Calculated properties

1. Ta5Pb (Cmmm, #65): rVV10 cell volume per atom 20 Å3/atom
2. CsKAuAs (Ama2, #40), on the lattice of RbKAuAs: HSEsol+SOC calculated min. direct gap 1.526 eV
3. MnNi7 (Fm-3m), -2.25% biaxial strain in the (001) plane, other dimensions held: TM calculated E_gap 0.0 eV
4. SrZrPd2 (P4/mmm, #123), -1.5% biaxial strain in the (001) plane, other dimensions held: rev-vdW-DF2 (remark: without LO-TO splitting) highest Γ-point phonon frequency 182 1/cm
5. Ca2NiCu (Amm2, #38): HSE06 (remark: without LO-TO splitting) highest Γ-point phonon frequency 208 1/cm
6. Cr3N2 (R-3m, #166), -2.4% uniaxial strain along [1-100]: PBEsol lowest zone-centre optic mode frequency (negative when imaginary) 180.0 1/cm
7. ordered Mg0.5Hg0.5S (Pmn2_1, #31), on the lattice of MgHgSe2: LDA (remark: without LO-TO splitting) highest Γ-point phonon frequency 303 1/cm
8. Na2ThCl6 (P-31m, #162): rVV10 formation energy from the elements -2.2 eV atom⁻¹
9. Zr3Ti6CN2 (C2/m, #12), +1.6% biaxial strain in the (001) plane: PBEsol lowest zone-centre optic mode frequency (negative when imaginary) 115.1 1/cm
10. WC-type HfS (P-6m2): PET-OMAD-S (machine-learned potential) Γ-point frequency of the computational cell's topmost phonon branch 351.6 1/cm
11. VNb2W3 (P4/mmm, #123): PBEsol density of states within about 0.2 eV of the Fermi energy 0.706 states/eV per atom, Voigt–Reuss–Hill shear modulus 72.24 GPa, E_Hill 197.8 GPa, C11 394.6 GPa, C12 178.5 GPa, C13 179.3 GPa
12. TaPd2Ni (P4/mmm, #123), -3.6% biaxial strain in the (001) plane: HSE03 calculated E_gap 0.0 eV
13. ReSTe (F-43m): LAK calculated min. direct gap 0.840 eV
14. AgTaO3 (R-3c, #167): SevenNet-l3i5+D3(BJ) (machine-learned potential) (remark: without LO-TO splitting) highest Γ-point phonon frequency 899 1/cm
15. In2GaAs2Sb (P-3m1, #164), +2.25% shear strain between [0001] and [1-100]: HISS+SOC density of states within about 0.2 eV of the Fermi energy 0.408 states/eV per atom
16. TiVC (Pmn2_1, #31): r2SCAN dimensionless electron–phonon coupling λel-ph 0.357, electronic mean free path ℓ at 300 K 4.796 nm